Calculated properties

crystal & space group & system & theory & remark & result \\
\hline
Bi2LaSb2 & Cmcm & (001) facet, film 4.7 angstroms in thickness & LDA & - & work function 3.80 eV \\
KNaSmTaO5 & P4/nmm & - & PBEsol & - & lattice constant a 5.656 Å; lattice constant c 8.241 Å; density 5.963 g/cm³; mean distance to the nearest neighbour 2.116 Å; shortest distance between two atoms 1.850 Å \\
La5AuSn2 & Pbam & (100) surface, 12.1 Å film & WC & - & density of states within about 0.2 eV of the Fermi level 1.042 states/eV per atom \\
Ga4Ag2PdBa & R-3m & copper-on-palladium substitution, substitution level 1/4 & PBEsol & - & substitution energy 1.17 eV \\
Zr6NO2 & Pnnm & (001) facet, film 9.7 angstroms in thickness & HSE06 & - & work function 2.84 eV \\
Cu7Au6 & R-3m & - & PBEsol & - & lowest optical phonon at the zone centre (negative if imaginary) 33.35 cm⁻¹ \\
Nb4Sr4BaO15 & P3m1 & - & N12 & doubtful & hole mass (harmonic mean over directions) 1.687 m_e \\
Ta5S8 & - & 2D slab & vdW-DF2 & - & work function 6.10 eV \\
ZnCuPd3 & Cmcm & (001) facet, film 8.1 angstroms in thickness & GAM & - & work function 4.63 eV \\
In6Au7Sb2 & P-3m1 & (10-10) facet, film 7.9 angstroms in thickness & r²SCAN & - & work function 4.49 eV \\
Ni2HfSi2 & P4/nmm & titanium-on-hafnium substitution, substitution level 1/8 & r²SCAN & - & lattice constant a 3.677 Å; lattice constant c 9.781 Å; mean distance from the doped site to its 16 nearest neighbours 2.934 Å; change in volume per atom -0.468 % \\
Nb2CN & P-6m2 & neutral N vacancy (site 1 of 2), 48-atom cell & MS1 & - & density of states within about 0.4 eV of the Fermi level 0.461 states/eV per atom \\
Sn4S5Te3 & P3m1 & neutral vacant tin site (site 1 of 4), 36-atom supercell, elemental reference states & PET-OMat-S (machine-learned potential) & doubtful: it includes the strain energy of another functional's geometry & defect formation energy 3.93 eV \\
NaClF2 & R-3m & (10-10) facet, film 6.5 angstroms in thickness & PBEsol & - & surface energy 0.27 J/m2 \\
CoV2 & I4/mcm & - & WC & - & density of states within about 0.4 eV of the Fermi level 1.214 states/eV per atom \\
UNa4O5 & I4/m & (001) facet, film 4.6 angstroms in thickness & TASK & - & electron affinity 1.32 eV \\
Rh3MnCa2 & R-3m & neutral vacant manganese site, 36-atom supercell, elemental reference states & r²SCAN & doubtful: it includes the strain energy of another functional's geometry & defect formation energy 1.67 eV \\
CuAg2PSe4 & I-4 & silicon-on-phosphorus substitution, substitution level 1/5 & SevenNet-l3i5 (machine-learned potential) & - & substitution energy -1.09 eV \\
WNbS2Se2 & Cm & neutral interstitial copper atom, supercell of 24 atoms & r²SCAN+D3(BJ) & - & density of states within about 0.4 eV of the Fermi level 0.339 states/eV per atom \\
CaB2NbO6 & R-3 & neutral vacant calcium site, 40-atom supercell, elemental reference states & r²SCAN & - & defect formation energy 3.20 eV \\
WV3 & P4/mmm & neutral antisite vanadium on the tungsten sublattice, W-rich limit, 32-atom supercell & r²SCAN & - & defect formation energy 0.19 eV \\
IrBaP & P2_13 & neutral interstitial xenon atom, 48-atom supercell, elemental reference states & PET-OMat-S (machine-learned potential) & - & defect formation energy 6.75 eV \\
Zn2Ag2CaBa & P-3m1 & (11-20) facet, film 9.3 angstroms in thickness & PBEsol & - & work function 3.15 eV \\
La2Mg2Sb2N & I4/mmm & neutral vacant nitrogen site, 35-atom supercell, elemental reference states & PBEsol & - & defect formation energy 2.25 eV \\
MgNa4Si2Se6 & C2 & indium-on-silicon substitution, substitution level 1/4 & mBJ & - & net spin moment of the cell 1 μB; largest spin moment on one atom 0.112 μB \\
potassium tetrafluorobromate & I4/mcm & - & evGW0@r²SCAN & - & calculated widest gap near the Fermi level 8.293 eV; calculated gap between filled and empty levels 8.293 eV \\
Ga2Ir2LaSr & P-3m1 & (11-20) facet, film 8.6 angstroms in thickness & vdW-DF-cx & - & density of states within about 0.2 eV of the Fermi level 0.578 states/eV per atom \\
YAlGeO5 & Pbam & Mg substituting for Al, 1 in 4 & PBEsol+SOC & - & net spin moment of the cell 1 μB; largest spin moment on one atom 0.337 μB; largest orbital moment on one atom, in size 0.004 μB \\
chalcopyrite zinc tin nitride & - & selenium-on-nitrogen substitution, substitution level 1/16 & PBEsol+D3 & doubtful: it includes the strain energy of another functional's geometry & substitution energy 1.45 eV \\
Al8As3Sb5 & Pm & neutral vacant aluminum site (site 4 of 6), 64-atom supercell, elemental reference states & PBEsol & doubtful & defect formation energy 2.67 eV \\
SnSi5Ge6 & P2 & neutral silicon interstitial, supercell of 24 atoms & LDA & doubtful & net spin moment of the cell 0.000 μB \\
Tl2HgSe2 & Pbam & (010) surface, 5.7 Å film & rev-vdW-DF2 & - & ionization energy 4.83 eV \\